Simulation summary

DFT (LDA) gives Au1 Pt1 [P4/mmm, tetragonal] a DOS within ~0.4 eV of EF of 0.766 states/eV per atom.